DFT results

We ran LAK on r2SCAN geometries on an H on metal at an O vacancy holding two H (charge 0) in low-density a-InGaZnO4 model with ρ = 4.75 g·cm⁻³ (remark: such values missed their lab check, which had only other elements; a learned potential made the glass) and found that its ²H nuclear quadrupole coupling constant C_Q (mean absolute value, 16 sites) is 0.064 MHz, its magnitude of the ²H NQCC C_Q, lowest of 16 sites is 0.031 MHz, its largest absolute ²H quadrupole coupling constant C_Q among 16 sites is 0.099 MHz, its spread (1 s.d.) in the absolute value of the nuclear quadrupole coupling constant C_Q of ²H among 16 sites is 0.020 MHz, its size of the quadrupole coupling C_Q of ²H (mean over the 3 sites where it's bonded to 1 Ga and 1 Zn) is 0.079 MHz and its size of the quadrupole coupling C_Q of ²H (mean over the 3 sites where it's bonded to 1 In and 1 Zn) is 0.057 MHz. When an H on metal at interstitial H (charge -1) in amorphous In-Ga-Zn oxide (In:Ga:Zn = 2:1:3) is calculated with DFT-r2SCAN (remark: such values missed their lab check, which had only other elements; a learned potential made the glass; some sites aren't minima in HSE06; some sites include a lasting rearrangement of the glass; most sites probably have a lower form), the ²H nuclear quadrupole coupling constant C_Q (mean absolute value, 8 sites) is 0.065 MHz, the magnitude of the ²H NQCC C_Q, lowest of 8 sites is 0.043 MHz, the largest absolute ²H quadrupole coupling constant C_Q among 8 sites is 0.091 MHz and the spread (1 s.d.) in the absolute value of the nuclear quadrupole coupling constant C_Q of ²H among 8 sites is 0.017 MHz. We ran HSE06 on r2SCAN geometries on an H on metal at an O vacancy holding one H (charge +1) in non-crystalline Ga-Zn oxide of metal composition Ga:Zn = 1:1 (remark: such values missed their lab check, which had only other elements; a learned potential made the glass; some sites include a lasting rearrangement of the glass) and found that its ²H nuclear quadrupole coupling constant C_Q (mean absolute value, 6 sites) is 0.070 MHz, its magnitude of the ²H NQCC C_Q, lowest of 6 sites is 0.056 MHz, its largest absolute ²H quadrupole coupling constant C_Q among 6 sites is 0.109 MHz and its spread (1 s.d.) in the absolute value of the nuclear quadrupole coupling constant C_Q of ²H among 6 sites is 0.020 MHz. We ran LAK on r2SCAN geometries on an H on metal at an O vacancy holding one H (charge -1; with two electrons trapped on metals) in amorphous In-Ga-Zn oxide (In:Ga:Zn = 3:1:2) (remark: such values missed their lab check, which had only other elements; a learned potential made the glass; most sites may ionize in a larger cell; some sites include a lasting rearrangement of the glass; most sites are probably less stable than at charge +1) and found that its ²H nuclear quadrupole coupling constant C_Q (mean absolute value, 10 sites) is 0.063 MHz, its magnitude of the ²H NQCC C_Q, lowest of 10 sites is 0.038 MHz, its largest absolute ²H quadrupole coupling constant C_Q among 10 sites is 0.091 MHz, its spread (1 s.d.) in the absolute value of the nuclear quadrupole coupling constant C_Q of ²H among 10 sites is 0.017 MHz, its size of the quadrupole coupling C_Q of ²H (mean over the 3 sites where it's bonded to 2 In) is 0.053 MHz and its size of the quadrupole coupling C_Q of ²H (mean over the 3 sites where it's bonded to 1 In and 1 Zn) is 0.073 MHz. We ran LAK on r2SCAN geometries on a hydroxyl's H at interstitial H (charge -1; with two electrons trapped on metals) in amorphous In-Ga-Zn oxide (In:Ga:Zn = 10:1:1) (remark: such values missed their lab check, which had only other elements; a learned potential made the glass; most sites may ionize in a larger cell; some sites aren't minima in HSE06; most sites include a lasting rearrangement of the glass; most sites are probably less stable than at charge +1) and found that its size of the quadrupole coupling C_Q of ²H (mean over the 7 sites where its O is bonded to 3 In) is 0.258 MHz. We ran LAK on r2SCAN geometries on a hydroxyl's H at an O vacancy holding two H (charge +2) in In-Ga-Zn oxide (amorphous, 4:1:1 metal atomic ratio) (remark: such values missed their lab check, which had only other elements; a learned potential made the glass; some sites include a lasting rearrangement of the glass) and found that its ²H nuclear quadrupole coupling constant C_Q (mean absolute value, 4 sites) is 0.214 MHz, its magnitude of the ²H NQCC C_Q, lowest of 4 sites is 0.161 MHz, its largest absolute ²H quadrupole coupling constant C_Q among 4 sites is 0.284 MHz and its spread (1 s.d.) in the absolute value of the nuclear quadrupole coupling constant C_Q of ²H among 4 sites is 0.057 MHz. We ran LAK on r2SCAN geometries on an H on metal at an O vacancy holding one H (charge +1) in amorphous In-Ga oxide (In:Ga = 1:1) (remark: such values missed their lab check, which had only other elements; a learned potential made the glass; some sites include a lasting rearrangement of the glass) and found that its ²H nuclear quadrupole coupling constant C_Q (mean absolute value, 12 sites) is 0.069 MHz, its magnitude of the ²H NQCC C_Q, lowest of 12 sites is 0.040 MHz, its largest absolute ²H quadrupole coupling constant C_Q among 12 sites is 0.086 MHz, its spread (1 s.d.) in the absolute value of the nuclear quadrupole coupling constant C_Q of ²H among 12 sites is 0.016 MHz, its size of the quadrupole coupling C_Q of ²H (mean over the 3 sites where it's bonded to 2 In) is 0.056 MHz and its size of the quadrupole coupling C_Q of ²H (mean over the 7 sites where it's bonded to 1 In and 1 Ga) is 0.076 MHz.